Computed values

## F (CN = 3) in HfO2 (t = 2 nm) on a SiO2 IL (tIL = 1.43 nm, dipole = −0.2 V)
PBEsol results
equivalent oxide thickness teq: 1.88 nm